Simulation summary

With RPBE//r2SCAN+rVV10, we obtain for the reaction Ni(en)* + 2 Cl* → NiCl2(en)(g) (en = ethylenediamine) at the added Ni atom (originally bonded to 4 Cl) on NiCl₂(101̄4) + 1 NiCl₂ unit (periodic surface cell, 1.44 nm² in area) (remark: not checked against measurements) an energy to desorb the etch product of 0.41 eV.
Calculations on the reaction La(OCH3)2* + Cl* → La vacancy + LaCl(OCH3)2(g) at a top La atom (originally bonded to 8 Cl) on LaCl₃(101̄0) slab (periodic surface cell, 1.96 nm² in area) with RPBE//r2SCAN+rVV10 (remark: not checked against measurements) yield an energy to desorb the etch product of 1.90 eV.
Calculations on the reaction Zr(acnac)2* + 2 F* → Zr vacancy + ZrF2(acnac)2(g) (acnac = 4-iminopent-2-en-2-olate) at a top Zr atom (originally bonded to 6 F) on β-ZrF4(100) (1.54 nm² cell) with ωB97M-V//r2SCAN+rVV10 (remark: not checked against measurements; a state may be metastable; crowded by its periodic images) yield an energy to desorb the etch product of 4.16 eV.
Calculations on the reaction CoCl2(CO)* + 2 H* (on O) → Co vacancy holding 2 H + CoCl2(CO)(g) at a top Co atom (originally bonded to 5 O) on bare CoO(100) (1.42 nm² cell) with HSE06-D3(BJ)//r2SCAN+rVV10 (remark: not checked against measurements; a state may be metastable; a structure isn't fully relaxed; another spin state is close in energy; its electronic state is in doubt) yield an energy to desorb the etch product of 2.41 eV.
With rev-vdW-DF2//r2SCAN+rVV10, we obtain for the reaction ZnBr* + F* → ZnFBr(g) at the added Zn atom (originally bonded to 5 F) on ZnF₂(110) + 1 ZnF₂ unit (periodic surface cell, 1.65 nm² in area) (remark: not checked against measurements) an energy to desorb the etch product of 1.60 eV.
With r2SCAN+rVV10, we obtain for the reaction Hf(acnac)2* + 2 Cl* → Hf vacancy + HfCl2(acnac)2(g) (acnac = 4-iminopent-2-en-2-olate) at a top Hf atom (originally bonded to 4 O and 3 Cl) on Cl-covered monoclinic HfO₂(1̄11), 9.2 Cl atoms/nm² (periodic surface cell, 1.31 nm² in area) (remark: not checked against measurements; includes the strain of a crowded layer; may include a rearrangement of the surface) an energy to desorb the etch product of 2.32 eV.
With rev-vdW-DF2//r2SCAN+rVV10, we obtain for the reaction Al(OiPr)2* + F* → Al vacancy + AlF(OiPr)2(g) at a top Al atom (originally bonded to 3 F and 3 O) on α-Al₂O₃(0001) slab with a fluorinated surface holding 10.2 F per nm² (on a reconstructed surface, cell area 1.37 nm²) (remark: not checked against measurements; the surface has many rebuilt forms, and lower ones may exist) an energy to desorb the etch product of 6.06 eV.
With RPBE//r2SCAN+rVV10, we obtain for the reaction Zn(OH)* + Cl* → Zn vacancy + ZnCl(OH)(g) at a top Zn atom (originally bonded to 4 Cl) on δ-ZnCl₂ cut to expose its (100) plane (periodic surface cell, 1.82 nm² in area) (remark: not checked against measurements) an energy to desorb the etch product of 1.74 eV.